Calculated properties

| compound | symmetry | case | functional | remark | result | experimental value |
|---|---|---|---|---|---|---|
| In2Ga2STe3 | R3m | (11-20) surface, 8.3 Å film | DFT-PBEsol | - | density of states within about 0.2 eV of the Fermi level 0.299 states/eV per atom | - |
| W5Nb2C7 | #187 | - | rVV10 | - | density of states within about 0.4 eV of the Fermi level 0.358 states/eV per atom | - |
| FrCdI3 | C2/m | (110) surface, 17.4 Å film | HISS+SOC | doubtful: it includes the strain energy of another functional's geometry | surface energy 0.1 J/m2 | - |
| PdAgSn2 | - | (11-20) film, about 10 Å thick | HSEsol | - | density of states within about 0.2 eV of the Fermi level 0.349 states/eV per atom | - |
| InCo8 | #139 | - | DFT-HSE06 | doubtful: it includes the strain energy of another functional's geometry | energy of formation 0.0 eV/atom | - |
| Zr3SiN | #63 | - | PET-MAD-S 1.6 (machine-learned potential) | - | shear modulus (Hill average) 88.54 GPa; Young's modulus (Hill average) 219.5 GPa; Poisson's ratio (Hill average) 0.239; longitudinal speed of sound in a polycrystal 6.408 km/s; transverse speed of sound in a polycrystal 3.750 km/s; elastic Debye temperature 484.8 K | - |
| Mo2S2SeTe | C2/m | sheet, 3 layers | r2SCAN+D3(BJ) | doubtful | ionization energy 4.7 eV | - |
| Sr2Ag | Pnma | (100) surface, 8.8 Å film | HISS | doubtful: it includes the strain energy of another functional's geometry | surface energy 0.4 J/m2 | - |
| V | Im-3m | (111) surface, 16.2 Å film | DFT (LDA) | - | density of states within about 0.2 eV of the Fermi level 1.677 states/eV per atom | - |
| (10-11) Cu8Ag surface | #148 | 11.3-Å-thick slab | SG4 | doubtful: it includes the strain energy of another functional's geometry | surface energy 1.9 J/m2 | - |
| La2CaSi2 | #127 | germanium on the silicon site (Ge_Si), substitution level 1/12 | r2SCAN+SOC | - | substitution energy -0.4 eV | - |
| Ir3Si | #140 | - | rVV10 | doubtful: it includes the strain energy of another functional's geometry | energy of formation -0.3 eV/atom | formation enthalpy -36.7 kcal/mol (298 K) |
| 2H-SiC | P63mc | Ge substituting for Si, 1 in 24 | DD-RSH-CAM | - | calculated widest gap near the Fermi level 3.446 eV; calculated gap between filled and empty levels 3.446 eV | undoped SiC (2H, P63mc): band gap 3.2 eV |
| GeSSe | Pmm2 | sheet, 3 layers | HISS | - | calculated smallest direct gap 1.080 eV | - |
| Mg3Hf2TaN6 | C2/m | neutral O interstitial, 36-atom cell, from the pure elements | DFT-HSE06 | doubtful: it includes the strain energy of another functional's geometry | defect formation energy -0.2 eV | - |
| PtNb4Ta5 | - | (110) film, ~9 Å thick ({110} of the parent cubic lattice) | BEEF-vdW | - | density of states within about 0.2 eV of the Fermi level 1.053 states/eV per atom | - |